Calculated properties

product complex of the gas-phase protolysis Hf(N(CH3)2)4 + (CH3)2NNH2 → Hf(CH3N(CH3)NH)(N(CH3)2)3 + HN(CH3)2, in the singlet electronic state | PW6B95-D3(BJ)//ωB97X-D3(BJ) (remark: not checked against measurements) | relative enthalpy at 298 K (vs. separated reactants) -86.7 kJ/mol
the reactant complex of the gas-phase protolysis NiCl2 + CH3SH → Ni(CH3S)Cl + HCl, triplet | ωB97M-V//ωB97X-D3(BJ) (remark: not checked against measurements) | relative enthalpy at 298 K (vs. separated reactants) -92.3 kJ/mol
the product complex of the gas-phase silylation Mo(CH2CHCH2)Cp(CO)2 + SiH2Cl2 → Mo(SiHCl2)Cp(CO)2 + CH3CHCH2, singlet | r²SCAN-D4//ωB97X-D3(BJ) (remark: not checked against measurements) | relative enthalpy at 298 K (vs. separated reactants) -66.2 kJ/mol
gas-phase pre-insertion complex of RuF5 and SiF2 leading to Ru(SiF3)F4, total spin 3/2 | r²SCAN-D4//ωB97X-D3(BJ) (remark: not checked against measurements) | relative enthalpy at 298 K (vs. separated reactants) -145.6 kJ/mol
product-side complex in the gas-phase protolytic ligand exchange Ir(OH)2F4 + H2O → Ir(OH)3F3 + HF, total spin 3/2 | PBE0-D3(BJ)//ωB97X-D3(BJ) (remark: not checked against measurements; strong spin-orbit coupling is left out) | relative enthalpy at 298 K (vs. separated reactants) -62.3 kJ/mol
post-reaction complex of the ligand exchange NiCl2 + Ga(CH3)3 → Ni(CH3)Cl + Ga(CH3)2Cl in the gas phase, S = 1 | PW6B95-D3(BJ)//ωB97X-D3(BJ) (remark: not checked against measurements) | relative enthalpy at 298 K (vs. separated reactants) -128.2 kJ/mol
product complex of the gas-phase abstraction Ru(PhEt)(chd) + F → Ru(cyclo[CH2CHCHCHCHCH])(PhEt) + HF, doublet; PhEt: ethylbenzene, chd: 1,3-cyclohexadiene | ωB97M-V//ωB97X-D3(BJ) (remark: not checked against measurements) | relative enthalpy at 298 K (vs. separated reactants) -237.8 kJ/mol
reactant complex of the gas-phase abstraction Ru(Me-amd)2(CO)2 + CH3 → Ru(CH3NC(CH2)NCH3)(Me-amd)(CO)2 + CH4, doublet; Me-amd: N,N'-dimethylacetamidinate | r²SCAN-D4//ωB97X-D3(BJ) (remark: not checked against measurements) | relative enthalpy at 298 K (vs. separated reactants) -5.3 kJ/mol
pre-reaction complex of the gas-phase protolysis Sn(CH3O)2(CH3)2 + CH3OH → Sn(CH3O)3(CH3) + CH4, in the singlet electronic state | ωB97M-V//ωB97X-D3(BJ) (remark: not checked against measurements) | relative enthalpy at 298 K (vs. separated reactants) -39.1 kJ/mol
the reactant complex of the gas-phase protolysis Sc(Me-amd)Cp2 + N2H4 → Sc(Me-amd)(NH2NH)Cp + CpH, singlet; Me-amd: N,N'-dimethylacetamidinate | r²SCAN-D4//ωB97X-D3(BJ) (remark: not checked against measurements) | relative enthalpy at 298 K (vs. separated reactants) -41.3 kJ/mol
the reactant complex of the gas-phase ligand exchange Ti(CH3)Cl3 + Al(C2H5)3 → Ti(C2H5)Cl3 + Al(C2H5)2(CH3), singlet | PBE0-D3(BJ)//ωB97X-D3(BJ) (remark: not checked against measurements) | relative enthalpy at 298 K (vs. separated reactants) -31.4 kJ/mol
reactant complex of the gas-phase protolysis TaH2(CH3O)Cp2 + CH3OH → TaH(CH3O)2Cp2 + H2, in the singlet electronic state | PBE0-D3(BJ)//ωB97X-D3(BJ) (remark: not checked against measurements) | relative enthalpy at 298 K (vs. separated reactants) -45.5 kJ/mol
the product complex of the gas-phase reaction CoCp2 + C6H5OH → Co(OC6H5)Cp + CpH, doublet; second reactant: a molecular model of a phenolic hydroxyl; surface modeled: an oxidised carbon mask, or a resist | r²SCAN-D4//ωB97X-D3(BJ) (remark: not checked against measurements) | relative enthalpy at 298 K (vs. separated reactants) 11.7 kJ/mol
product complex of the gas-phase ligand exchange Ir(Me-amd)(CO)2 + AlH3 → IrH(CO)2 + AlH2(Me-amd), singlet; Me-amd: N,N'-dimethylacetamidinate | r²SCAN-D4//ωB97X-D3(BJ) (remark: not checked against measurements) | relative enthalpy at 298 K (vs. separated reactants) -218.3 kJ/mol
the reactant complex of the gas-phase ligand exchange MoO2Cl2 + In(CH3)3 → MoO2(CH3)Cl + In(CH3)2Cl, singlet | r²SCAN-D4//ωB97X-D3(BJ) (remark: not checked against measurements) | relative enthalpy at 298 K (vs. separated reactants) -27.3 kJ/mol
reactant complex of the gas-phase protolysis W((CH3)3CN)2(N(CH3)2)2 + CH3OH → W((CH3)3CN)2(N(CH3)2)(CH3O) + HN(CH3)2, in the singlet electronic state | PBE0-D3(BJ)//ωB97X-D3(BJ) (remark: not checked against measurements) | relative enthalpy at 298 K (vs. separated reactants) -27.3 kJ/mol